hybrid DFT (HSE06) gives Al on Si's site next to Sc on Si's site in 4H-SiC in P63mc (4H polytype, charge -1, spin 1/2, on the hexagonal site of Si and the quasi-cubic site of Si, about Cs symmetry, nucleus: Sc with 4 C at 2.09 to 2.17 Å, part of the defect, 2.14 Å from the atom with the most spin) (remark: transition-metal guests' couplings missed their lab check) a principal ⁴⁵Sc hyperfine value (smallest in size) of 47.3 MHz, a principal ⁴⁵Sc hyperfine value (middle in size) of 49.9 MHz, a principal ⁴⁵Sc hyperfine value (largest in size) of 147 MHz and a core-polarization part of the isotropic ⁴⁵Sc hyperfine coupling of -15.1 MHz.